Computed values

| Formula | Symmetry | Theory | Result |
|---|---|---|---|
| NaRuO(AsO₄) | C2/c, no. 15 | r²SCAN | net spin moment 0.00 μB/atom |
| YRh₂Sn | I4/mmm, no. 139 | r²SCAN | real relative permittivity (n² − k²) at 633 nm -0.94; ε″(633 nm) 19 |
| EuGa₂ | P6/mmm, no. 191 | r²SCAN | mean net atomic charge of Eu from Bader analysis 1.34 e; mean net atomic charge of Ga from Bader analysis -0.67 e |
| LaAu₁₁Zn | C2/m, no. 12 | r²SCAN | color coordinate L* 84; CIELAB a* -2; CIELAB yellow-blue coordinate b* 14; C*_ab 15 |
| Hf6IrIn2 | P-62m | r²SCAN | single-crystal elastic constant C11 185 GPa; single-crystal elastic constant C12 106 GPa; single-crystal elastic constant C13 86.0 GPa; single-crystal elastic constant C33 181 GPa; single-crystal elastic constant C44 80.3 GPa |
| C10H19Br2N3 | P21 | r2SCAN+rVV10 | Pugh's ductility index (B/G) 3.02; compressional wave velocity 3.28 km/s; shear-wave speed c_s 1.57 km/s; Debye velocity 1.77 km/s; Debye temperature T_D 244 K; κ_L,min 0.77 W m⁻¹ K⁻¹ |
| orthorhombic Rb₂MoO₄ | Pnma, no. 62 | r²SCAN | shortest Mo–O distance 1.76 angstrom; shortest Rb–O distance 2.74 angstrom |
| TiO2 | P3121 | r²SCAN | absolute value of the nuclear quadrupole coupling constant of oxygen 1.07 MHz; highest zero-field quadrupole resonance frequency of the O nuclei 0.319 MHz |
| Rh₃PdZn₄ | I4/mmm, no. 139 | r²SCAN | cell volume per atom 13.4 Å³/atom |
| hcp Gd | - | r²SCAN | bare intraband plasma frequency ħω_p 3.04 eV; lowest bare plasma energy over all polarisations 2.87 eV; position of the lowest plasmon resonance 11.65 eV; −Re(ε)/Im(ε) at a wavelength of 633 nm 0.21; solar absorptance at zero transmittance 44 %; visible light transmittance of a 10 nm film 29 % |
| Sr₂PdZn₃ | Fmmm, no. 69 | r²SCAN | real relative permittivity (n² − k²) at 633 nm -12; ε″(633 nm) 9.0 |
| ordered Ba₁.₅Sr₁.₅Ag₂ | Amm2, no. 38 | r²SCAN | partial DOS of Ba 5d states at E_F per eV and Ba atom 0.82; partial DOS of Sr 4d states at E_F per eV and Sr atom 0.72; partial DOS of Ag 4d states at E_F per eV and Ag atom 0.024 |
| CoPaI₆ | P3̄1m, no. 162 | r2SCAN+U+rVV10 | effective hole mass parallel to the ab plane 12 m_e; hole mass parallel to the c-axis 22 m_e |
| TiNbMnRh | P4mm, no. 99 | r²SCAN | shortest Ti–Rh distance 2.61 angstrom; shortest Ti–Mn distance 2.66 angstrom; shortest Nb–Mn distance 2.82 angstrom |
| AuSn₂P | R3m, no. 160 | r²SCAN | bare intraband plasma frequency ħω_p 6.78 eV; lowest bare plasma energy over all polarisations 6.30 eV; position of the lowest plasmon resonance 13.76 eV; −Re(ε)/Im(ε) at a wavelength of 633 nm 0.78; solar absorptance at zero transmittance 26 %; visible light transmittance of a 10 nm film 15 % |
| NpCo₂GeC | Cmcm, no. 63 | r²SCAN | mean net atomic charge of Np from Bader analysis 1.66 e; mean net atomic charge of Co from Bader analysis -0.03 e; mean net atomic charge of Ge from Bader analysis -0.36 e; mean net atomic charge of C from Bader analysis -1.23 e |
| Zr₂Mn₃Ga | P6₃/mmc, no. 194 | r²SCAN | partial DOS of Zr 4d states at E_F per eV and Zr atom 0.90; partial DOS of Mn 3d states at E_F per eV and Mn atom 0.54; partial DOS of Ga 4s states at E_F per eV and Ga atom 0.020; partial DOS of Ga 4p states at E_F per eV and Ga atom 0.38 |
| CdBiSb | C2, no. 5 | r2SCAN+rVV10 | electric field gradient V_zz at Sb -14.5 ×10²¹ V/m²; η_Q(Sb) 0.77; absolute value of the nuclear quadrupole coupling constant of antimony 190 MHz; highest zero-field quadrupole resonance frequency of the Sb nuclei 52.2 MHz |
| (AsCl₃)₃(Cl₂) | Cm, no. 8 | r2SCAN+rVV10 shifted to the HSE06 gap | principal refractive index at 589 nm (axis inclined 16° to c) 1.69; refractive index for 589 nm light polarised at an angle of 35° to the a-axis 1.84; index of refraction along b at a wavelength of 589 nm 1.88 |
| YRh3In2 | P-3m1 | r²SCAN | electric field gradient V_zz at Y -0.37 ×10²¹ V/m²; η_Q(Y) 0.00 |
| CaCu(SeO₃)₂ | C2/c, no. 15 | r²SCAN | shortest Se–O distance 1.66 angstrom; shortest Cu–O distance 1.93 angstrom; shortest Ca–O distance 2.43 angstrom |
| Sc₂GaS₄ | Fd3̄m, no. 227 | r²SCAN | intensity reflection coefficient at 450 nm 23 %; intensity reflection coefficient at 550 nm 16 %; intensity reflection coefficient at 633 nm 12 %; intensity reflection coefficient at 650 nm 12 % |
| La₃CuO | Pnma, no. 62 | r²SCAN | mean net atomic charge of La from Bader analysis 1.04 e; mean net atomic charge of Cu from Bader analysis -1.68 e; mean net atomic charge of O from Bader analysis -1.45 e |
| ScZr₂Cu₃ | Cmmm, no. 65 | r²SCAN | formation enthalpy -0.16 eV per atom |
| Hf2CoPt9 | P4/mmm | r²SCAN | net spin moment 0.00 μB/atom |
| FrPb(CO₃)F | P6̄m2, no. 187 | r²SCAN | E above hull 0.0 meV atom⁻¹; density ρ 6.51 g/cm^3; spin-orbit-corrected formation energy per atom -1.841 eV per atom |
| LiCdMoF₆ | P3̄1c, no. 163 | r2SCAN+U | local magnetic moment on Mo 1.76 μ_B |
| ordered Ba₀.₅Sr₀.₅Ga | Amm2, no. 38 | r²SCAN | absolute value of the nuclear quadrupole coupling constant of strontium 17.5 MHz; highest zero-field quadrupole resonance frequency of the Sr nuclei 2.92 MHz |
| NaPbCrF₆ | P3̄1c, no. 163 | r2SCAN+U | mean net atomic charge of Na from Bader analysis 0.90 e; mean net atomic charge of Pb from Bader analysis 1.67 e; mean net atomic charge of Cr from Bader analysis 2.05 e; mean net atomic charge of F from Bader analysis -0.77 e |
| BaAg₂Al₄ | Cmmm, no. 65 | r²SCAN | position of the reflectivity dip 450 nm; reflectivity at the dip wavelength 68 % |
| YMgPt₆ | P4/mmm, no. 123 | r²SCAN | bare intraband plasma frequency ħω_p 4.93 eV; lowest bare plasma energy over all polarisations 4.47 eV; position of the lowest plasmon resonance 20.79 eV; solar absorptance at zero transmittance 38 %; visible light transmittance of a 10 nm film 15 %; width of the photon-energy range with hyperbolic dispersion 0.00 eV |
| Hf₃Co | Imm2, no. 44 | r²SCAN | DOS at E_F with SOC 0.81 per eV per atom; SOC-corrected cohesive energy 5.77 eV per atom |